DFT results

Task: estimate the HSE06-D3(BJ)//r2SCAN+rVV10 result for the etch step (*Si)2SiF2 + Br2(g) → (*Si)SiBrF2 + *SiBr (Br2 breaking the Si-Si back bond; once the site has reacted with 1 F2) on Si(111) with a monolayer of F (one on each outermost Si atom) (1.15 nm² surface cell) (remark: an adsorbed atom starts beneath the surface; its k-points omit Γ, so the gap may be too wide; other bonds change too).
Answer: calculated electronic gap of the thin slab model with surface-bound products, counting surface states 1.84 eV

Q: What does HSE06-D3(BJ)//r2SCAN+rVV10 give for the reaction O-H* + (O)2Ta(NMe2)3* → (O)3Ta(NMe2)2* + HNMe2 (later ligand exchange; following O-H* + Ta(NMe2)5 → O-Ta(NMe2)4* + HNMe2 and then O-H* + O-Ta(NMe2)4* → (O)2Ta(NMe2)3* + HNMe2; the grafted Ta is bonded to two O of the surface) on amorphous SiO₂ with a surface OH density of 4.1 nm⁻² (1.45 nm² supercell) (remark: one patch of a glass that a learned potential made)?
A: The calculated thin-slab band gap with surface states for the starting surface is 4.80 eV, the highest occupied level of the slab relative to the vacuum level before the reaction is -6.05 eV, the vacuum-aligned lowest empty level of the slab before the surface reaction is -1.24 eV, the calculated band gap of the thin slab at the transition state (surface states included) is 4.26 eV, the calculated thin-slab band gap including surface states after the reaction and removal of any gaseous product is 4.86 eV and the E_HOMO (slab, vs. vacuum, after reaction, any gas product removed) is -6.35 eV.

Q: What does r2SCAN+rVV10 give for the reaction GeH3(g) + H* → GeH4(g) (abstraction by a radical) at a surface Ge atom next to Si on H-passivated Si(001)-2×1 (2.36 nm² supercell) (remark: its k-points omit Γ, so the gap may be too wide)?
A: The calculated thin-slab band gap with surface states for the starting surface is 1.98 eV, the calculated band gap of the thin slab at the transition state (surface states included) is 1.62 eV and the calculated thin-slab band gap including surface states after the reaction and removal of any gaseous product is 1.02 eV.

Q: What does HSE06-D3(BJ)//r2SCAN+rVV10 give for the reaction O-AlMeCl* + H2O2 → O-AlCl(OMe)* + H2O (oxidant's insertion; following O-H* + AlMe2Cl → O-AlMeCl* + CH4; the grafted Al is bonded to one O and two OH of the surface) on hydroxylated α-Al₂O₃(0001), with 15.3 bridging OH per nm² (1.37 nm² supercell)?
A: The calculated thin-slab band gap with surface states for the starting surface is 5.56 eV, the highest occupied level of the slab relative to the vacuum level before the reaction is -6.87 eV, the vacuum-aligned lowest empty level of the slab before the surface reaction is -1.31 eV, the calculated thin-slab band gap including surface states after the reaction and removal of any gaseous product is 5.94 eV, the E_HOMO (slab, vs. vacuum, after reaction, any gas product removed) is -7.09 eV and the lowest unoccupied energy level of the product slab with respect to vacuum, without any gaseous by-product is -1.15 eV.

Q: What does HSE06-D3(BJ)//r2SCAN+rVV10 give for the etch step H(g) → H (on the site's neighbour N), with none of the surface's bonds parted (the first reaction of H• near the Si-N back bond (to *NH) of (*N)2(*NH)SiF) on amorphous Si3N4 with 4.3 F and 4.3 NH per nm² (near the site: one N that starts bonded to H at 1.01, Si at 1.69 and Si at 1.71 Å, 1.16 nm² cell) (remark: its edge-sharing tetrahedra may be unusually reactive; one patch of a glass that a learned potential made; one site of one small amorphous model; the surface is metastable, as it has a lower form)?
A: The calculated electronic gap of the thin slab model with surface-bound products, counting surface states is 2.34 eV.

Q: What does HSE06-D3(BJ)//r2SCAN+rVV10 give for the reaction SiH3CH3(g) → SiH2CH3* + H* (dissociative adsorption; SiH2CH3 goes to the C atom and H to the Si atom) at two bonded surface atoms (bare Si and bare C) on 4H-SiC(112̄0) passivated with hydrogen except at the sites involved (1.07 nm² supercell) (remark: its k-points omit Γ, so the gap may be too wide)?
A: The calculated thin-slab band gap with surface states for the starting surface is 2.69 eV, the highest occupied level of the slab relative to the vacuum level before the reaction is -5.43 eV, the vacuum-aligned lowest empty level of the slab before the surface reaction is -2.74 eV, the calculated band gap of the thin slab at the transition state (surface states included) is 3.17 eV and the calculated E_gap (thin slab, incl. surface states, products adsorbed) is 4.53 eV.

Task: estimate the HSE06-D3(BJ)//r2SCAN+rVV10 result for the etch step (*Ge)2GeF2 + H2O(g) → (*Ge)GeF2(OH) + *GeH (H2O breaking the Ge-Ge back bond; once the site has reacted with 1 F2) on F/Ge(100)-(2×1) with F-Ge-Ge-F dimers (1.28 nm² surface cell) (remark: its k-points omit Γ, so the gap may be too wide).
Answer: calculated electronic band gap of the thin slab prior to the step, with surface states included 1.75 eV, highest occupied level of the slab relative to the vacuum level before reaction -7.62 eV, LUMO level of the slab before the etch step (E_vac = 0) -5.87 eV, calculated thin-slab band gap including surface states at the transition state 1.78 eV and calculated electronic gap of the thin slab model with surface-bound products, counting surface states 1.84 eV

Q: What does HSE06-D3(BJ)//r2SCAN+rVV10 give for the reaction O-H* + SiBr4 → O-SiBr3* + HBr (first ligand exchange) on hydroxylated m-HfO₂(1̄11) slab carrying 2.3 terminal OH and 2.3 bridging OH groups per square nanometre (1.31 nm² supercell) (remark: other bonds change too)?
A: The calculated thin-slab band gap including surface states after the reaction and removal of any gaseous product is 5.57 eV, the E_HOMO (slab, vs. vacuum, after reaction, any gas product removed) is -7.51 eV and the lowest unoccupied energy level of the product slab with respect to vacuum, without any gaseous by-product is -1.94 eV.